Calculated properties

- AgNbZr2, (110)-cut slab, thickness ~7 Å, Cd replacing the outermost Ag atoms: PBEsol work function 4.28 eV
- ZnAuSrSi2 in #119, (1 0 0) surface plane, 4.3-Å-thick slab: PBEsol work function 3.60 eV
- SrMg2PtIn in I4mm, (100) surface, 13.1 Å film: HSE06 work function 3.25 eV
- ordered Mg0.5Zn0.5La in #123, (1 1 0) surface plane, 8.0-Å-thick slab: PBEsol work function 3.22 eV
- Sc5SbTe4 in #87, (0 0 1) surface plane, 8.7-Å-thick slab: TASK work function 2.65 eV
- LaRuAsO in P4/nmm, (100) surface, 8.2 Å film: PBEsol work function 3.74 eV
- Ti3Sn2N5 in C2/m, (100) surface, 15.0 Å film: PBEsol work function 3.85 eV
- Sn6Ni4Ca in #121, (0 0 1) surface plane, 4.7-Å-thick slab: optB88-vdW work function 4.19 eV
- Zr8N3O2 in #12, (1 1 0) surface plane, 5.5-Å-thick slab: WC work function 2.48 eV
- GaScY, (100)-cut slab, ~8 Å thick, indexed on the ordered crystal's axes, outermost Ga replaced by Al: PBEsol work function 4.06 eV
- Ir4Mn in #87, (0 0 1) surface plane, 5.7-Å-thick slab: BLYP (remark: not the ground state) work function 4.60 eV
- AgLaMgCa in #99, (1 1 0) surface plane, 8.0-Å-thick slab: r2SCAN work function 3.04 eV
- Nb2HfC3 in #164, (10-10) surface plane, 5.5-Å-thick slab: PBEsol work function 4.30 eV
- Fe2CoPt2Ni in P4mm, (110) surface, 5.6 Å film: mTASK work function 4.41 eV
- CuAg4 in #63, (0 0 1) surface plane, 4.0-Å-thick slab: PBEsol work function 4.59 eV
- Ga4Ti2Ca in #139, (1 0 0) surface plane, 6.8-Å-thick slab: r2SCAN+SOC work function 4.52 eV
- Sr3P2 in P-3m1, (10-10) surface, 4.4 Å film: HISS+SOC work function 2.71 eV
- Rh5NiAl4 in P4/mmm, (110) surface, 6.3 Å film: r2SCAN work function 4.79 eV
- ZnAg2La3 in #123, (1 0 1) surface plane, 10.6-Å-thick slab: TASK work function 2.39 eV
- PtCo3 in #139, (1 0 0) surface plane, 3.6-Å-thick slab: PBEsol work function 4.99 eV
- NiAs-type NbS, (11-20) surface plane, 6.5-Å-thick slab: SG4 work function 3.87 eV
- Sn2Se3 in #167, (0001) surface plane, 9.7-Å-thick slab: PBEsol work function 4.71 eV
- MoNi2Zn in P4/mmm, (110) surface, 7.4 Å film: BEEF-vdW work function 4.62 eV
- TaMn2Si in Fm-3m, (110) surface, 6.2 Å film: r2SCAN (remark: doubtful) work function 4.57 eV
- AuSb in Fm-3m, (110) surface, 6.0 Å film: HSE12s (remark: doubtful) work function 4.58 eV
- IrRh4In5 in P4/mmm, (110) surface, 8.8 Å film: PBEsol work function 4.66 eV
- ZnAu4LaMg2 in #166, (11-20) surface plane, 4.5-Å-thick slab: r2SCAN+D3(BJ)-ATM work function 3.88 eV
- GaIn2Zr in #139, (1 0 0) surface plane, 8.2-Å-thick slab: HSE06 work function 4.23 eV
- ordered Hf0.25Zr0.75N in #123, (1 1 0) surface plane, 9.1-Å-thick slab: r2SCAN work function 1.96 eV
- Co6HfSi6 in #191, (10-11) surface plane, 7.3-Å-thick slab: r2SCAN work function 5.05 eV
- ScTbGe in #139, (0 0 1) surface plane, 7.7-Å-thick slab: HSE12s work function 2.67 eV
- MgBa, (101)-cut slab, thickness ~12 Å, Sr replacing the outermost Ba atoms: HSE06 work function 2.71 eV